First-principles data

crystal; case; method; remark; result
a-Al2O3 with a surface OH coverage of 7.2 per nm²; "reaction [C4H12NSi]* + Mo(cht)(CO)3 → [C4H12NSi]Mo(cht)(CO)2* + CO (Mo(cht)(CO)3 = tricarbonyl(cycloheptatriene)molybdenum) at a full inhibitor layer of bis(dimethylamino)dimethylsilane (bound by SiMe2(NMe2)2 + H* → SiC4H12N* + C2H7N; 1.8 per nm²), supercell area 1.11 nm², p_gas = 10 Pa"; transition-state theory on rev-vdW-DF2//r²SCAN+rVV10; "not checked against measurements; a spectator ligand has slipped on or left its metal; an unconfirmed saddle; one patch of a glass that a learned potential made; the slab has a lower form; with estimated vibrations"; "Arrhenius activation energy of the reaction from the adsorbed state (250 °C) 1.87 eV; log10 of the rate constant of the reaction from the adsorbed state in s⁻¹ (250 °C) -6.2; log10 of the reverse rate constant in s⁻¹ (250 °C) 10.0; log10 of the reaction probability per collision (250 °C) -19.4"
α-cristobalite SiO2(101) with 4.9 Cl per nm²; reaction Cl* + BuSH → SBu* + HCl (BuSH = butanethiol), 1.63 nm² cell, gas at 10 Pa; transition-state theory on rev-vdW-DF2//r²SCAN+rVV10; this method missed its lab check on sticking probabilities; "Arrhenius activation energy of the reaction from the adsorbed state (250 °C) 1.35 eV; log10 of the rate constant of the reaction from the adsorbed state in s⁻¹ (250 °C) -1.6; log10 of the reverse rate constant in s⁻¹ (250 °C) 0.7; log10 of the reaction probability per collision (250 °C) -15.9"
bare TiN(100); "reaction Ru(tmm)(CO)3 → Ru(tmm)(CO)2* + CO* (Ru(tmm)(CO)3 = tricarbonyl(trimethylenemethane)ruthenium) at a full inhibitor layer of HCOOH (bound by HCOOH → CHO2* + ½ H2; 5.6 per nm²), less one molecule per cell,, 1.78 nm² cell, gas at 10 Pa"; transition-state theory on optB88-vdW//r²SCAN+rVV10; "not checked against measurements; from a constrained structure, not a true saddle; its electronic state is in doubt; the top may be a constrained point on the way into the layer; with estimated vibrations"; "Arrhenius activation energy of the reaction from the adsorbed state (250 °C) 1.48 eV; log10 of the rate constant of the reaction from the adsorbed state in s⁻¹ (250 °C) -1.1; log10 of the reverse rate constant in s⁻¹ (250 °C) 7.2; log10 of the forward rate per site in s⁻¹, ignoring the reverse reaction (250 °C) -5.7"
bare W(110) slab; "reaction Mo(cht)(CO)3 → C10H7MoO3* + H* (by C-H scission; Mo(cht)(CO)3 = tricarbonyl(cycloheptatriene)molybdenum) at a full inhibitor layer of trimethoxy(propyl)silane (bound by Si(nPr)(OMe)3 → SiC5H13O2* + CH2O* + ½ H2; 2.0 per nm²), less one molecule per cell,, supercell area 1.48 nm², p_gas = 10 Pa"; transition-state theory on optB88-vdW//r²SCAN+rVV10; "not checked against measurements; the reference layer relaxed to a lower form; with estimated vibrations"; "Arrhenius activation energy of the reaction from the adsorbed state (250 °C) 1.40 eV; log10 of the rate constant of the reaction from the adsorbed state in s⁻¹ (250 °C) -0.4; log10 of the reverse rate constant in s⁻¹ (250 °C) 5.4; log10 of the reaction probability per collision (250 °C) 0.0"
amorphous Si3N4 with 4.3 NH2 and 4.3 NH per nm²; "reaction N-H* + MoO2Cl2 → N-MoO2Cl* + HCl at a full inhibitor layer of benzoic acid (bound by PhCOOH + NH2* → C7H5O2* + NH3; 4.3 per nm²), less one molecule per cell,, 1.16 nm² cell, gas at 10 Pa"; transition-state theory on r²SCAN+rVV10; "not checked against measurements; an unconfirmed saddle; its edge-sharing tetrahedra may be unusually reactive; one patch of a glass that a learned potential made; the slab has a lower form; with estimated vibrations"; "Arrhenius activation energy of the reaction from the adsorbed state (400 °C) 1.01 eV; log10 of the prefactor of the reaction from the adsorbed state in s⁻¹ (400 °C) 12.0; log10 of the rate constant of the reaction from the adsorbed state in s⁻¹ (400 °C) 4.4; log10 of the reverse rate constant in s⁻¹ (400 °C) 10.9; log10 of the reaction probability per collision (400 °C) -8.4"
bare Ru(0001) slab; "reaction Hf(OtBu)4 → C16H35HfO4* + H* (by C-H scission; Hf(OtBu)4 = tetrakis(tert-butoxo)hafnium) at a full inhibitor layer of butanal (bound by butanal → C4H7O* + ½ H2; 3.8 per nm²), less one molecule per cell,, supercell area 1.57 nm², p_gas = 10 Pa"; transition-state theory on rev-vdW-DF2//r²SCAN+rVV10; "not checked against measurements; with estimated vibrations"; "Arrhenius activation energy of the reaction from the adsorbed state (250 °C) 0.81 eV; log10 of the rate constant of the reaction from the adsorbed state in s⁻¹ (250 °C) 3.6; log10 of the reverse rate constant in s⁻¹ (250 °C) 6.7; log10 of the reaction probability per collision (250 °C) -8.7"
a-HfO2 with a surface OH coverage of 6.7 per nm²; "reaction O-H* + Hf(NEtMe)4 → O-Hf(NEtMe)3* + HNEtMe (Hf(NEtMe)4 = tetrakis(ethylmethylamido)hafnium) at a full inhibitor layer of acetylacetone (enol) (bound by Hacac + OH* → C5H7O2* + H2O; 3.3 per nm²), supercell area 1.19 nm², p_gas = 10 Pa"; transition-state theory on r²SCAN+rVV10; "not checked against measurements; a surface atom is drawn up, over an unknown barrier; an unconfirmed saddle; crowded by its periodic images; one patch of a glass that a learned potential made; with estimated vibrations"; "Arrhenius activation energy of the reaction from the adsorbed state (250 °C) 1.90 eV; log10 of the prefactor of the reaction from the adsorbed state in s⁻¹ (250 °C) 9.4; log10 of the rate constant of the reaction from the adsorbed state in s⁻¹ (250 °C) -8.9"